{"formula": "ordered GeAs0.5P0.5", "case": "Si substituting for As (site 3 of 3) in a sheet, Si doping level: 11.1%", "xc": "r2SCAN", "net magnetic moment of the simulation cell (spin only) [Bohr magnetons]": 1, "highest spin moment of any atom [Bohr magnetons]": 0.231}
{"formula": "Au3Ga3Sb2", "sg": "#25", "xc": "PET-OMAD-S (machine-learned potential)", "enthalpy of formation [eV per atom]": -0.04}
{"formula": "Ni3Sn4", "sg": "C2/m", "case": "(110) surface, 11.4 Å film", "xc": "r2SCAN", "surface energy γ [J m⁻²]": 1.17}
{"formula": "Ti4CN3 (010)", "sg": "#12", "case": "slab thickness = 4.5 Å", "xc": "PBEsol", "surface energy γ [J m⁻²]": 3.38}
{"formula": "SrCaAsH", "sg": "#47", "xc": "PBE", "remark": "doubtful: it includes the strain energy of another functional's geometry", "ΔE_mix vs. P4/mmm Sr2AsH and P4/mmm Ca2AsH [meV per atom]": 22.61}
{"formula": "ordered GaAl0.5In0.5O3", "sg": "#146", "case": "neutral Al-on-In antisite, vs. pure elements, 40 atoms/cell", "xc": "PBE", "remark": "doubtful: it includes the strain energy of another functional's geometry", "formation energy [eV]": -3.82}
{"formula": "GeSiO4", "sg": "P21", "xc": "PBE", "calculated Eg [eV]": 3.85}
{"formula": "SnGe", "sg": "P-3m1", "case": "(10-10) surface, 11.3 Å film, hydrogen-capped", "xc": "optB86b-vdW", "electron work function [eV]": 4.54}
{"formula": "HfSnO4", "sg": "Cmmm", "case": "Bi substituting for Hf, 1 in 4", "xc": "MACE-MPA-0 (machine-learned potential)", "substitution energy E_sub [eV]": 7.79}
{"formula": "LuScAlN3 (010)", "sg": "#44", "case": "slab thickness = 4.5 Å", "xc": "LDA", "calculated direct gap Eg,dir [eV]": 0.879}
{"formula": "Ag3Cu4Al3", "sg": "P3m1", "case": "Pt substituting for Cu (site 3 of 4), 25% Pt", "xc": "PBE", "electronic DOS in a window of about ±0.4 eV centered on the Fermi energy [states/eV per atom]": 0.309}
{"formula": "ZrGe3Si2N8", "sg": "#166", "case": "neutral N vacancy (next to 1 Si), vs. pure elements, 28 atoms/cell", "xc": "PBEsol", "formation energy [eV]": 2.06}
{"formula": "SnMoSeS3", "sg": "#6", "xc": "revPBE", "remark": "doubtful: it includes the strain energy of another functional's geometry", "enthalpy of formation [eV per atom]": -0.32}
{"formula": "ordered MoS1.5Te0.5", "sg": "#156", "case": "neutral Mo self-interstitial, vs. pure elements, 24 atoms/cell", "xc": "rev-vdW-DF2", "remark": "doubtful: the cells may differ in a second way, such as a distortion that only some of them made, so their differences needn't come from the stated change", "formation energy [eV]": 2.93}
{"formula": "ordered Hf0.25Ti0.75O2", "sg": "#10", "case": "N substituting for O (site 1 of 4), N doping level: 12.5%", "xc": "LDA", "unit-cell parameter a [Å]": 4.621, "unit-cell parameter b [Å]": 3.005, "lattice parameter c [Å]": 9.306, "mean distance between the dopant and its 3 nearest neighbours [Å]": 2.066, "volume change per atom [%]": 1.577}
{"formula": "ordered AlP0.5Sb0.5 (11-20)", "sg": "#156", "case": "slab thickness = 10.2 Å", "xc": "PBEsol", "surface energy γ [J m⁻²]": 0.55}